First-principles data

formula & symmetry & case & functional & remark & E_surf [J/m²] \\
\hline
AlB2-type HfB2(11-20) surface & - & - & r2SCAN & - & 3.76 \\
Co5Si(0001) surface & P-3m1 & - & r2SCAN & - & 2.39 \\
Sr3AgAsO6(10-11) surface & R-3c & - & r2SCAN & may be polar & 1.05 \\
Ta3Re2C(210) surface & P4132 & - & r2SCAN & - & 3.11 \\
V12Co8ZnSi3(10-11) surface & R-3m & - & r2SCAN & - & 2.57 \\
Mg6GeO8(210) surface & Fm-3m & - & r2SCAN & - & 1.73 \\
TiW2MnFe5Al3(316) surface & I-4m2 & no spin & r2SCAN & may be polar & 3.69 \\
Tb2Ge2O7 & C2/m & (132) surface & r2SCAN & - & 1.15 \\
MnIn23As7TeSe24(010) surface & Cm & - & r²SCAN+rVV10 & - & 0.54 \\
Zr2Mo3C5 & P63/mmc & (20-23) surface & r2SCAN & - & 2.70 \\
Pr3RhTe4(110) surface & Cc & - & r²SCAN+rVV10 & - & 0.85 \\
NbB2(001) surface & C2/m & - & r2SCAN & - & 1.41 \\
Mg2PN3(010) surface & Cc & - & r2SCAN & - & 1.72 \\
Ba2PtAu2(100) surface & C2/m & - & r2SCAN & - & 0.21 \\
NaLaTi2O6(101) surface & Cmcm & - & r2SCAN & - & 1.04 \\
Ni2PtSi6 & C2/c & (001) surface, no spin & r2SCAN & - & 0.99 \\